First-principles data

r²SCAN gives Zn4MnHf [F-43m, No. 216] a Hf 5d partial density of states at the Fermi level per eV per Hf atom of 0.95, a Mn 3d partial density of states at the Fermi level per eV per Mn atom of 0.79 and a Zn 3d partial density of states at the Fermi level per eV per Zn atom of 0.011.
r²SCAN predicts that SnIn2ZnBa [I4mm, No. 107] has a Ba 5d partial density of states at the Fermi level per eV per Ba atom of 0.19, a Zn 3d partial density of states at the Fermi level per eV per Zn atom of 0.004, an In 5s partial density of states at the Fermi level per eV per In atom of 0.059, an In 5p partial density of states at the Fermi level per eV per In atom of 0.21, a Sn 5s partial density of states at the Fermi level per eV per Sn atom of 0.009 and a Sn 5p partial density of states at the Fermi level per eV per Sn atom of 0.22.
r²SCAN predicts that PtNi [R-3m, No. 166] has a Ni 3d partial density of states at the Fermi level per eV per Ni atom of 0.59 and a Pt 5d partial density of states at the Fermi level per eV per Pt atom of 0.49.
r²SCAN predicts that TiLa4N5 [I4, No. 79] has a La 5d partial density of states at the Fermi level per eV per La atom of 0.41, a La 4f partial density of states at the Fermi level per eV per La atom of 0.042, a Ti 3d partial density of states at the Fermi level per eV per Ti atom of 0.15 and a N 2p partial density of states at the Fermi level per eV per N atom of 0.046.
r²SCAN predicts that Ti2Mn3Co [R-3m] has a Ti 3d partial density of states at the Fermi level per eV per Ti atom of 0.53, a Mn 3d partial density of states at the Fermi level per eV per Mn atom of 0.70 and a Co 3d partial density of states at the Fermi level per eV per Co atom of 0.56.
r²SCAN gives VRh4Pt2 [C2/m] a V 3d partial density of states at the Fermi level per eV per V atom of 0.86, a Rh 4d partial density of states at the Fermi level per eV per Rh atom of 0.99 and a Pt 5d partial density of states at the Fermi level per eV per Pt atom of 0.50.
r²SCAN gives Zn2Ni3Fe [P4/mmm, No. 123] a Fe 3d partial density of states at the Fermi level per eV per Fe atom of 1.18, a Ni 3d partial density of states at the Fermi level per eV per Ni atom of 0.45 and a Zn 3d partial density of states at the Fermi level per eV per Zn atom of 0.011.
r²SCAN gives Pd6YAs4 [P-6m2, No. 187] an Y 4d partial density of states at the Fermi level per eV per Y atom of 0.39, a Pd 4d partial density of states at the Fermi level per eV per Pd atom of 0.29, an As 4s partial density of states at the Fermi level per eV per As atom of 0.089 and an As 4p partial density of states at the Fermi level per eV per As atom of 0.39.
r²SCAN gives AuRhLaSi2 [I-4m2, No. 119] a La 5d partial density of states at the Fermi level per eV per La atom of 0.68, a La 4f partial density of states at the Fermi level per eV per La atom of 0.086, a Rh 4d partial density of states at the Fermi level per eV per Rh atom of 1.17, an Au 5d partial density of states at the Fermi level per eV per Au atom of 0.21 and a Si 3p partial density of states at the Fermi level per eV per Si atom of 0.38.
r²SCAN predicts that RhCrTi2 [P4/mmm, No. 123] has a Ti 3d partial density of states at the Fermi level per eV per Ti atom of 0.49, a Cr 3d partial density of states at the Fermi level per eV per Cr atom of 0.73 and a Rh 4d partial density of states at the Fermi level per eV per Rh atom of 0.19.
r²SCAN predicts that PtZr [Cmcm, No. 63] has a Zr 4d partial density of states at the Fermi level per eV per Zr atom of 0.47 and a Pt 5d partial density of states at the Fermi level per eV per Pt atom of 0.094.
r²SCAN gives AlY2Si2 [Immm, No. 71] an Y 4d partial density of states at the Fermi level per eV per Y atom of 0.73, an Al 3p partial density of states at the Fermi level per eV per Al atom of 0.15 and a Si 3p partial density of states at the Fermi level per eV per Si atom of 0.20.